Calculated properties

Q: What does r2SCAN with the gap of G0W0 from r2SCAN, with independent particles give for Zn2TaN3 in Cmc21 (gap: G0W0)?
A: The largest principal static electronic refractive index n(0) is 2.47 and the single-oscillator energy E_0 is 7.4 eV.

Task: estimate the r2SCAN with the gap of HSE06, with independent particles result for TaNbO4 in C2/m.
Answer: largest principal static electronic refractive index n(0) 3.10 and single-oscillator energy E_0 2.5 eV

Q: What does r2SCAN+rVV10 with the gap of G0W0 from r2SCAN, with independent particles give for NaSi2N3 in Cmc2_1 (gap: G0W0)?
A: The largest principal static electronic refractive index n(0) is 1.91 and the single-oscillator energy E_0 is 11.3 eV.

Task: estimate the r2SCAN with the gap of HSE06, with independent particles result for SrCaGe in Pnma.
Answer: largest principal static electronic refractive index n(0) 3.55 and single-oscillator energy E_0 2.6 eV

Task: estimate the r2SCAN with the gap of HSE06, with independent particles result for MgSb2Te4 in R-3m.
Answer: largest principal static electronic refractive index n(0) 4.45 and single-oscillator energy E_0 2.3 eV

Task: estimate the r2SCAN with the gap of HSE06, with independent particles result for PbIn2O5 in Pnma.
Answer: largest principal static electronic refractive index n(0) 2.26 and single-oscillator energy E_0 5.5 eV

Task: estimate the r2SCAN with the gap of HSE06, with independent particles result for La5AlSi2O13 in P21/m.
Answer: largest principal static electronic refractive index n(0) 1.86 and single-oscillator energy E_0 11.1 eV

Q: What does r2SCAN with the gap of HSE06, with independent particles give for Ba3CaTiWO9 in P6_3mc?
A: The largest principal static electronic refractive index n(0) is 2.03 and the single-oscillator energy E_0 is 8.9 eV.

Q: What does r2SCAN with the gap of HSE06, with independent particles give for Sr3MgTa2O9 in P-3m1?
A: The largest principal static electronic refractive index n(0) is 1.98 and the single-oscillator energy E_0 is 9.6 eV.

Q: What does r2SCAN with the gap of G0W0 from r2SCAN, with independent particles give for rhombohedral Zn2GeO4 (gap: G0W0)?
A: The largest principal static electronic refractive index n(0) is 1.72 and the single-oscillator energy E_0 is 10.9 eV.

Q: What does r2SCAN with the gap of HSE06, with independent particles give for KAlTi3O8 in Cm?
A: The largest principal static electronic refractive index n(0) is 2.18 and the single-oscillator energy E_0 is 7.6 eV.

Q: What does r2SCAN+rVV10, with independent particles give for Cd3In2Se6 in R3 (gap: own)?
A: The largest principal static electronic refractive index n(0) is 2.65 and the single-oscillator energy E_0 is 3.9 eV.

Task: estimate the r2SCAN with the gap of HSE06, with independent particles result for LaSiBO5 in P3_1.
Answer: largest principal static electronic refractive index n(0) 1.73 and single-oscillator energy E_0 13.6 eV

Q: What does r2SCAN with the gap of HSE06, with independent particles give for Pb3TiO5 in P2_1?
A: The largest principal static electronic refractive index n(0) is 2.25 and the single-oscillator energy E_0 is 6.8 eV.

Task: estimate the r2SCAN with the gap of HSE06, with independent particles result for Ra4Al2O7 in P21/c.
Answer: largest principal static electronic refractive index n(0) 1.87 and single-oscillator energy E_0 10.1 eV

Task: estimate the r2SCAN with the gap of HSE06, with independent particles result for TiSnO4 in Cmmm.
Answer: largest principal static electronic refractive index n(0) 2.27 and single-oscillator energy E_0 7.6 eV

Q: What does r2SCAN with the gap of G0W0 from r2SCAN, with independent particles give for KLa2NbO6 in C2/m (gap: G0W0)?
A: The largest principal static electronic refractive index n(0) is 1.94 and the single-oscillator energy E_0 is 10.2 eV.

Task: estimate the r2SCAN with the gap of HSE06, with independent particles result for SrLa4Si3O13 in P6_3.
Answer: largest principal static electronic refractive index n(0) 1.82 and single-oscillator energy E_0 11.6 eV

Task: estimate the r2SCAN+rVV10 with the gap of HSE06, with independent particles result for RbIn5S8 in C2/m.
Answer: largest principal static electronic refractive index n(0) 2.53 and single-oscillator energy E_0 5.5 eV

Task: estimate the r2SCAN with the gap of HSE06, with independent particles result for Ba4Ga2O7 in P2_1/c.
Answer: largest principal static electronic refractive index n(0) 1.88 and single-oscillator energy E_0 9.8 eV

Task: estimate the r2SCAN with the gap of HSE06, with independent particles result for BaAg2Te2 in Pnma.
Answer: largest principal static electronic refractive index n(0) 3.02 and single-oscillator energy E_0 3.7 eV

Q: What does r2SCAN with the gap of HSE06, with independent particles give for La3Au3Bi4 in I-43d?
A: The largest principal static electronic refractive index n(0) is 5.08 and the single-oscillator energy E_0 is 2.0 eV.

Task: estimate the r2SCAN+rVV10 with the gap of HSE06, with independent particles result for Ba3Sr3Bi2N2 in P63/mmc.
Answer: largest principal static electronic refractive index n(0) 2.99 and single-oscillator energy E_0 3.3 eV

Q: What does r2SCAN+rVV10 with the gap of HSE06, with independent particles give for wurtz-stannite Li2CdGeS4?
A: The largest principal static electronic refractive index n(0) is 2.18 and the single-oscillator energy E_0 is 6.9 eV.

Task: estimate the r2SCAN+rVV10 with the gap of G0W0 from r2SCAN, with independent particles result for K2AuBi in Cmcm (gap: G0W0).
Answer: largest principal static electronic refractive index n(0) 3.12 and single-oscillator energy E_0 3.3 eV

Task: estimate the r2SCAN with the gap of HSE06, with independent particles result for Sr4Ti3O10 in I4/mmm.
Answer: largest principal static electronic refractive index n(0) 2.16 and single-oscillator energy E_0 7.6 eV

Q: What does r2SCAN+rVV10 with the gap of HSE06, with independent particles give for orthorhombic MgGeN2 in Pna2_1?
A: The largest principal static electronic refractive index n(0) is 2.10 and the single-oscillator energy E_0 is 8.8 eV.

Q: What does r2SCAN with the gap of HSE06, with independent particles give for Al2SiTe in I-42d?
A: The largest principal static electronic refractive index n(0) is 3.07 and the single-oscillator energy E_0 is 4.3 eV.

Task: estimate the r2SCAN with the gap of HSE06, with independent particles result for Ba2Ta2O7 in Cmcm.
Answer: largest principal static electronic refractive index n(0) 2.08 and single-oscillator energy E_0 8.9 eV

Task: estimate the r2SCAN with the gap of HSE06, with independent particles result for CaYAlO4 in I4mm.
Answer: largest principal static electronic refractive index n(0) 1.91 and single-oscillator energy E_0 11.1 eV

Task: estimate the r2SCAN with the gap of HSE06, with independent particles result for orthorhombic perovskite SrHfO3 in Pnma.
Answer: largest principal static electronic refractive index n(0) 1.96 and single-oscillator energy E_0 10.4 eV

Q: What does r2SCAN+rVV10 with the gap of HSE06, with independent particles give for BaY2Te4 in Pnma?
A: The largest principal static electronic refractive index n(0) is 2.75 and the single-oscillator energy E_0 is 4.3 eV.